First-principles data

LaScO3 [P2/c]; r2SCAN; mean electron effective mass 1.27 electron masses
borazine (BNH2), P = 0.5 GPa; LDA; mean electron effective mass 1.54 electron masses
InS [P6_3/mmc], P = 2 GPa; rev-vdW-DF2; mean electron effective mass 0.12 electron masses [observed: InS (orthorhombic, Pnnm) at ambient pressure: electron mass = 0.4 m_e]
SrCaMgPAs [Cmc2_1], (100) plane strained biaxially by +2.4%; mBEEF; mean electron effective mass 0.42 electron masses
AgAlIBr3 [P1]; r2SCAN; mean electron effective mass 0.37 electron masses
C4H9NO4Se [Pc], P = 4.5 GPa; r²SCAN+D3(BJ)-ATM; mean electron effective mass 1.89 electron masses
C12H12N2Te2 [P-1], uniaxial strain ε = -1.2% along [001]; rVV10 (remark: doubtful: the cell may not be fully relaxed); mean electron effective mass 1.00 electron masses
SbPbF7 [P-1], P = 2 GPa; HSE06; mean electron effective mass 1.02 electron masses
β-GaS [P63/mmc], -0.75% uniaxial strain along [11-20]; r²SCAN+D3(BJ); mean electron effective mass 0.45 electron masses
Ba4Ca2SnGeTe8 [C2/m], shear strain of +3% between the [001] and [010] directions; PBEsol; mean electron effective mass 0.40 electron masses
Li2MgZnN2 [R3m]; rev-vdW-DF2; mean electron effective mass 0.19 electron masses
Rb2BaZn2S4 [C2/m]; TASK; mean electron effective mass 0.60 electron masses
C8H6N2O2S4 [P-1]; EV93 (remark: doubtful); mean electron effective mass 1.11 electron masses
CsZnInCl6 [P312]; HSE06; mean electron effective mass 0.68 electron masses
Cu2ZnSiS4 [Pc]; PBEsol; mean electron effective mass 0.20 electron masses
CS2 [P4_2/mnm], (001)-plane biaxial strain: +2.25%, cell clamped out of plane; r²SCAN+rVV10 (remark: doubtful); mean electron effective mass 1.49 electron masses
NaScTi2O6 [R3], on the lattice of NaScPb2O6; HSE06 (remark: doubtful); mean electron effective mass 2.47 electron masses
Al2Ga2S5Se [C2], (001) plane strained biaxially by +1.5%; r2SCAN; mean electron effective mass 0.47 electron masses
C12H16NiO2S8 [P-1]; LDA (remark: doubtful); mean electron effective mass 2.73 electron masses
In2Sc3N5 [R3m]; PBEsol; mean electron effective mass 0.23 electron masses
CuCd2GaS4 [I-42m], uniaxial strain ε = -0.5% along [001]; PBEsol; mean electron effective mass 0.10 electron masses
RbLiCuAs [P21/m], +3% biaxial strain in the (001) plane, other dimensions held; GLLB-SC; mean electron effective mass 0.43 electron masses
LaSH [P-6m2]; r2SCAN; mean electron effective mass 0.41 electron masses
CO2 phase III, P = 2 GPa; PBEsol+D3(BJ); mean electron effective mass 0.75 electron masses